Calculated properties

At the r2SCAN level, Pt15Zn13Al4 in P4mm shows a ΔEf of -0.70 eV per atom. According to r2SCAN, Hf3Ru2Sn2 in I4/mmm has a net spin moment of 0.00 μB per atom. At the an estimate of Ce³⁺'s light (r2SCAN+U ΔSCF and a learned potential's force constants) level, Ba2Ca3Si2N6 in C2/m shows a predicted Stokes shift ΔS of the Ce³⁺ activator of 0.28 eV and a predicted full width at half maximum of each of the two Ce³⁺ emission sub-bands at room temperature of 220 meV. According to r2SCAN+U, In2V2O7 in C2/m has a computed E_gap of 0.56 eV. According to r2SCAN, the CrCoB (012) surface in Pnma has a surface energy σ of 3.09 J m⁻². At the r2SCAN level, FeNi5Ga2 in P4/mmm shows a maximum local magnetic moment of 2.84 μB, a spontaneous magnetization of 0.53 T, an unsigned degree of spin polarisation at EF of 59 % and an energy by which FM order is favored over the best competing order of 17 meV per magnetic atom. At the r2SCAN level, bismuth sesquioxide in Pa-3 shows a formation energy ΔEcp relative to the most competing phases of 28 meV per atom. At the r2SCAN level, TiNbN2 in C2/m shows a crystallographic density Dx of 6.91 g/cm3, a formation energy ΔEcp relative to the most competing phases of 84 meV per atom, a cohesive energy per atom of 6.73 eV per atom and a total density of states (TDOS) at EF of 0.33 per eV per atom. According to r2SCAN, LiLa6Al3Se14 in P3 has a modulus of elasticity in shear of 24 GPa and a Young's modulus of 62 GPa. According to r2SCAN+rVV10, the (22-1) surface of BaZnS2 in C2/c has a surface energy σ of 0.49 J m⁻². At the r2SCAN level, LaPa3N4 in Cmmm shows a net spin moment of 0.00 μB per atom. At the r2SCAN+U level, Na7Ca3Mo6O25 in P-6 shows a ΔEf of -2.26 eV per atom. According to HSE06, La3NiAlO7 in P63 has a computed smallest direct band-gap energy Eg,dir of 4.58 eV. At the an optimally tuned hybrid (PBE-based) level, 8H-carborundum shows a computed energy difference ΔEg between the smallest direct and fundamental band gaps using the optimally tuned (OT) hybrid of 1.20 eV, a tuned short-range exact-exchange mixing parameter of 26.1 % and a second central moment of the Wannier function used in the tuning procedure of 2.04 Å². At the r2SCAN level, the Ir4Sn5 (103) surface in P-4c2 shows a surface energy σ of 1.36 J m⁻². At the r2SCAN+rVV10 level, CsBa6ScRu4O18 in P3m1 shows a volume per atom of 15.2 Å³ per atom.